Computed values

We ran DFT-r2SCAN on planar-constrained hexagonal h-AlN with 16.7% of the cations replaced by Ca and 16.7% by Zr (εxx = εyy = +2% referred to the wurtzite phase's (0001) plane, one SQS realization, Al₃₂Ca₈Zr₈N₄₈) (remark: not checked against measurements) and found that its cell parameter a is 3.376 Å and its lattice constant c is 4.583 Å.
When rock salt-type GaN:Li,Si (8.33% Li, 16.7% Si, relative to all cations) (fully relaxed, single Ga₃₆Si₈Li₄N₄₈ SQS) is calculated with DFT (LDA) (remark: not checked against measurements), the cell parameter a is 4.144 Å.
When an anatase-type TiO₂–SiO₂ superlattice with (100) stacking (2/2 superlattice, fully relaxed, space group P2/m, axes of the ideal anatase cell) is calculated with r2SCAN+rVV10 (remark: not checked against measurements), the lattice parameter along the a axis is 3.543 Å, the b lattice parameter is 3.612 Å, the lattice parameter c is 9.843 Å, the Vf.u. is 31.46 Å3 and the maximum deviation of the cell angles from 90° is 2.4 deg.
We ran r2SCAN+rVV10 on sphalerite-structure GaN:(Mg,Mo) with 12.5 at.% Mg and 4.17 at.% Mo relative to all cations (fully relaxed, single Ga₄₀Mg₆Mo₂N₄₈ SQS) (remark: not checked against measurements) and found that its cell parameter a is 4.530 Å.
We ran DFT-PBEsol on rs-CaO (16-f.u. supercell, 2 Ca replaced with Be) (single quasirandom supercell, fully relaxed at zero pressure, P-1 phase, pseudocubic lattice parameters a ≤ b ≤ c) (remark: not checked against measurements) and found that its lattice parameter along the a axis is 4.731 Å, its b lattice parameter is 4.738 Å, its lattice parameter c is 4.751 Å, its Vf.u. is 26.60 Å3 and its maximum deviation of the cell angles from 90° is 1.9 deg.
When Pca2₁ Hf₀.₇₅Zr₀.₂₅O₂ with 3.12% Ge on the cation sites (fully relaxed, single Hf₂₃Zr₈GeO₆₄ SQS) is calculated with DFT-r2SCAN (remark: not checked against measurements), the cell parameter a is 5.271 Å, the unit-cell parameter b is 5.030 Å and the lattice constant c is 5.063 Å.
When zinc blende ZnO with Y on 4.17% of the cation sites and compensating vacancies on 2.08% of the cation sites (stress-free, one quasi-random Zn45Y2O48 cell) is calculated with r2SCAN+rVV10 (remark: not checked against measurements), the cell parameter a is 4.547 Å.
When Hf₀.₅Zr₀.₅O₂ (polar orthorhombic, No. 29) doped with La on 6.25% of cation sites and Cl on 3.12% of anion sites (fully relaxed, single Hf₁₅Zr₁₅La₂O₆₂Cl₂ SQS) is calculated with r2SCAN+rVV10 (remark: not checked against measurements), the cell parameter a is 5.316 Å, the unit-cell parameter b is 5.103 Å and the lattice constant c is 5.123 Å.
When rock salt-type ZnO:Li,In (25% Li, 25% In, relative to all cations) (fully relaxed, single Zn₂₄Li₁₂In₁₂O₄₈ SQS) is calculated with DFT (LDA) (remark: not checked against measurements), the cell parameter a is 4.294 Å.
We ran DFT (LDA) on planar-constrained hexagonal h-ZnO with 16.7% of the cations replaced by Li and 16.7% by Al (fully relaxed, single Zn₃₂Li₈Al₈O₄₈ SQS) (remark: not checked against measurements) and found that its cell parameter a is 3.357 Å and its lattice constant c is 4.247 Å.
When zinc blende Al0.75Sc0.25N with P on 2.08% of the anion sites (stress-free, one quasi-random Al36Sc12PN47 cell) is calculated with DFT (LDA) (remark: not checked against measurements), the cell parameter a is 4.478 Å.
We ran r2SCAN+rVV10 on ZnO in the sodium chloride structure with Na occupying 8.33% of the cation positions and 4.17% of the O positions left vacant to balance the charge (fully relaxed, single Zn₄₄Na₄O₄₆ SQS) (remark: not checked against measurements) and found that its cell parameter a is 4.274 Å.
When rock salt-type GaN:Zn,W (12.5% Zn, 4.17% W, relative to all cations) (fully relaxed, single Ga₄₀Zn₆W₂N₄₈ SQS) is calculated with DFT-r2SCAN (remark: not checked against measurements), the cell parameter a is 4.251 Å.
When planar-constrained hexagonal h-Al₀.₆₇Sc₀.₃₃N with 8.33% of the cations replaced by Zn and 8.33% by Si (fully relaxed, single Al₂₄Sc₁₆Si₄Zn₄N₄₈ SQS) is calculated with r2SCAN+rVV10 (remark: not checked against measurements), the cell parameter a is 3.428 Å and the lattice constant c is 4.302 Å.
When cubic rocksalt (B1) Zn₀.₆₇Mg₀.₃₃O doped with aluminum on 12.5% of the cation sites, charge-balanced by vacancies on 6.25% of the cation sites (fully relaxed, single Zn₂₃Mg₁₆Al₆O₄₈ SQS) is calculated with DFT (LDA) (remark: not checked against measurements), the cell parameter a is 4.161 Å.
When rock salt-type GaN:Sr,Zr (4.17% Sr, 4.17% Zr, relative to all cations) (fully relaxed, single Ga₄₄Sr₂Zr₂N₄₈ SQS) is calculated with DFT-PBEsol (remark: not checked against measurements), the cell parameter a is 4.293 Å.
We ran DFT-PBEsol on perovskite BaTiO₃ with 6 Ba replaced by Ca and 6 Ti by Zr in a supercell of 8 formula units (monoclinic Cc, single special quasirandom structure at zero stress, pseudocubic axes a ≤ b ≤ c) (remark: not checked against measurements) and found that its lattice parameter along the a axis is 3.995 Å, its b lattice parameter is 3.995 Å, its lattice parameter c is 4.029 Å and its Vf.u. is 64.30 Å3.
When anatase TiO2 with 1 Lu for Ti and 1 F for O in 16 formula units (lowest arrangement found, stress-free, space group Pm, the ideal anatase cell's axes a ≤ b) is calculated with r2SCAN+rVV10 (remark: not checked against measurements), the lattice parameter along the a axis is 3.783 Å, the b lattice parameter is 3.797 Å, the lattice parameter c is 9.693 Å and the Vf.u. is 34.80 Å3.
When polar Pca2₁ HfO₂ with cation-site fractions of 6.25% Ca and 12.5% Ta (fully relaxed, single Hf₂₆Ta₄Ca₂O₆₄ SQS) is calculated with DFT-r2SCAN (remark: not checked against measurements; the atoms moved further after the cell was relaxed, which leaves some stress), the cell parameter a is 5.252 Å, the unit-cell parameter b is 5.026 Å and the lattice constant c is 5.076 Å.
We ran r2SCAN+rVV10 on Ruddlesden-Popper Sr₅Ti₄O₁₃ with 2 Sr replaced by Ca per 2 formula units (lowest arrangement found, stress-free, space group Cc, the ideal Ruddlesden-Popper cell's axes a ≤ b) (remark: not checked against measurements) and found that its lattice parameter along the a axis is 3.891 Å, its b lattice parameter is 3.891 Å, its lattice parameter c is 35.425 Å, its Vf.u. is 268.19 Å3, its mean angle subtended at a shared anion by adjacent octahedral cations is 172.0 deg and its maximum deviation of the cell angles from 90° is 0.2 deg.
We ran DFT (LDA) on (Sc, P) co-doped rutile TiO₂ with 1 Sc and 1 P on Ti sites in 16 formula units (lowest arrangement found, stress-free, space group Fmmm, the ideal rutile cell's axes a ≤ b) (remark: not checked against measurements) and found that its lattice parameter along the a axis is 4.530 Å, its b lattice parameter is 4.530 Å, its lattice parameter c is 2.919 Å, its Vf.u. is 29.95 Å3 and its maximum deviation of the cell angles from 90° is 0.1 deg.
We ran DFT (LDA) on rs-MgO (16-f.u. supercell, 4 Mg replaced with Be) (one quasi-random cell, (001) film clamped to the lattice of TiN, space group P1, pseudocubic axes a ≤ b) (remark: not checked against measurements; the film keeps a shear from its dopants' order) and found that its lattice parameter along the a axis is 4.164 Å, its b lattice parameter is 4.166 Å and its lattice parameter c is 4.109 Å.
We ran DFT-PBEsol on zinc blende AlN with Fe on 16.7% of the cation sites (stress-free, one quasi-random Al40Fe8N48 cell) (remark: not checked against measurements; an electronic state is unsure) and found that its cell parameter a is 4.391 Å.
When rock salt-type GaN:Be,Hf (16.7% Be, 16.7% Hf, relative to all cations) (fully relaxed, single Ga₃₂Be₈Hf₈N₄₈ SQS) is calculated with DFT (LDA) (remark: not checked against measurements), the cell parameter a is 4.241 Å.
We ran DFT-PBEsol on polar orthorhombic Hf₀.₅Zr₀.₅O₂ (space group 29) with cation-site Tm at 6.25% and compensating O vacancies on 1.56% of the O sublattice (fully relaxed, single Hf₁₅Zr₁₅Tm₂O₆₃ SQS) (remark: not checked against measurements) and found that its cell parameter a is 5.251 Å, its unit-cell parameter b is 5.047 Å and its lattice constant c is 5.081 Å.
When planar-constrained hexagonal h-AlN with 4.17% of the cations replaced by B and 4.17% by Lu (fully relaxed, single Al₄₄B₂Lu₂N₄₈ SQS) is calculated with DFT (LDA) (remark: not checked against measurements), the cell parameter a is 3.264 Å and the lattice constant c is 4.187 Å.
We ran DFT-PBEsol on Co-doped layered hexagonal ZnO (16.7% of cation sites, layers held flat) (fully relaxed, single Zn₄₀Co₈O₄₈ SQS) (remark: not checked against measurements) and found that its cell parameter a is 3.410 Å and its lattice constant c is 4.457 Å.
We ran DFT-r2SCAN on Al₀.₇₅Sc₀.₂₅N with 6.25% cation-site Zr doping compensated by 2.08% cation-site vacancies in the layered-hexagonal (h-BN-type) phase, layers held planar (εxx = εyy = -1% referred to the wurtzite phase's (0001) plane, one SQS realization, Al₃₂Sc₁₂Zr₃N₄₈) (remark: not checked against measurements) and found that its cell parameter a is 3.246 Å and its lattice constant c is 4.583 Å.
We ran DFT-PBEsol on planar-constrained hexagonal h-AlN with 8.33% of the cations replaced by Zn and 8.33% by Ti (εxx = εyy = +3% referred to the wurtzite phase's (0001) plane, one SQS realization, Al₄₀Zn₄Ti₄N₄₈) (remark: not checked against measurements) and found that its cell parameter a is 3.239 Å and its lattice constant c is 4.315 Å.
When Al-doped BaZrO₃ perovskite with 1 Al on Zr sites and 1 interstitial hydrogen per 8 f.u. (most favorable arrangement found, cell and ions relaxed, space group P1, referred to pseudo-cubic axes a ≤ b ≤ c) is calculated with DFT (LDA) (remark: not checked against measurements), the lattice parameter along the a axis is 4.104 Å, the b lattice parameter is 4.130 Å, the lattice parameter c is 4.131 Å, the Vf.u. is 70.01 Å3, the mean angle subtended at a shared anion by adjacent octahedral cations is 171.5 deg and the maximum deviation of the cell angles from 90° is 0.6 deg.
When sphalerite-structure AlN:(Li,Ti) with 2.08 at.% Li and 4.17 at.% Ti relative to all cations (fully relaxed, single Al₄₅Ti₂LiN₄₈ SQS) is calculated with DFT-PBEsol (remark: not checked against measurements), the cell parameter a is 4.389 Å.
We ran DFT-PBEsol on rutile TiO₂ with 1 Ti replaced by Y and 1 interstitial lithium in a supercell of 16 formula units (lowest in energy of the arrangements tried, relaxed to σij = 0, P1 space group, indexed on the ideal rutile cell with a ≤ b) (remark: not checked against measurements; the rutile cell can't hold a distortion that may lower it) and found that its lattice parameter along the a axis is 4.623 Å, its b lattice parameter is 4.672 Å, its lattice parameter c is 2.972 Å, its Vf.u. is 32.09 Å3 and its maximum deviation of the cell angles from 90° is 0.6 deg.